{"compound": "low-density a-InGaZnO4 (ρ = 5.24 g/cm³)", "system": "Ga atom (with a share of the trapped electrons; neighbours O at 1.86, 1.89 and 1.97 Å; nearest metal Zn at 2.49 Å; 1.37 Å from the defect) at an O vacancy (charge 0; the missing O was bonded to 1 In, 1 Ga and 1 Zn; nearest metals Ga at 1.4 Å, Zn at 1.8 Å, In at 2.2 Å, Zn at 3.0 Å and In at 3.5 Å)", "method": "r2SCAN", "remark": "a learned potential made the glass", "gain of s electrons in the atom's sphere (relative to the same atom without the defect)": 0.10}